First-principles data

Crystal & Case & Theory & Remark & Reaction barrier measured from the adsorbed reactant [eV] \\
\hline
Si2H6* → 2 SiH3* on O-precovered Ru(0001) (5.9 O/nm²) & surface cell area 1.02 nm² & rev-vdW-DF2 & this method missed its lab check on clean surfaces' barriers; an adsorbate has partly split; it may split as it lands & 0.55 \\
loss of the CH3C(O)CC(CH3)O ligand from Mo(CH3C(O)CC(CH3)O)* to the Mo(110) surface, leaving Mo* & - & r2SCAN+rVV10//rev-vdW-DF2 & the same calculation in rev-vdW-DF2 missed its lab check & 0.54 \\